Calculated properties

tetragonal LiZnPSe$_{4}$ (space group I$\bar{4}$, tetragonal) | r2SCAN+rVV10 | mean phonon frequency (Li) 325 cm-1 | mean phonon frequency (Zn) 145 cm-1 | mean phonon frequency (P) 375 cm-1 | mean phonon frequency (Se) 141 cm-1
orthorhombic Hf$_{3}$B$_{4}$ (hafnium boride) (space group Immm, orthorhombic) | r2SCAN | mean phonon frequency (Hf) 156 cm-1 | mean phonon frequency (B) 567 cm-1
Co4SnSe8 (space group F-43m) | r2SCAN | mean phonon frequency (Co) 231 cm-1 | mean phonon frequency (Sn) 145 cm-1 | mean phonon frequency (Se) 166 cm-1
SrGd2O4 (space group Pnma) | r2SCAN | mean phonon frequency (Sr) 134 cm-1 | mean phonon frequency (Gd) 140 cm-1 | mean phonon frequency (O) 354 cm-1
tetragonal Ba$_{5}$Bi$_{3}$O (barium bismuth oxide) (space group I4/mcm, tetragonal) | r2SCAN+rVV10 | mean phonon frequency (Ba) 78 cm-1 | mean phonon frequency (Bi) 60 cm-1 | mean phonon frequency (O) 288 cm-1
CaMnTi(PO4)3 (space group Cc) | r2SCAN+U | mean phonon frequency (Ca) 191 cm-1 | mean phonon frequency (Mn) 287 cm-1 | mean phonon frequency (Ti) 328 cm-1 | mean phonon frequency (P) 643 cm-1 | mean phonon frequency (O) 499 cm-1
skutterudite Sn$_{3}$Ir$_{2}$Se$_{3}$ (space group R$\bar{3}$, rhombohedral) | r2SCAN | mean phonon frequency (Sn) 146 cm-1 | mean phonon frequency (Ir) 144 cm-1 | mean phonon frequency (Se) 173 cm-1
monoclinic TlCuAsO$_{4}$ (space group C2/c, monoclinic) | r2SCAN | mean phonon frequency (Tl) 49 cm-1 | mean phonon frequency (Cu) 215 cm-1 | mean phonon frequency (As) 317 cm-1 | mean phonon frequency (O) 447 cm-1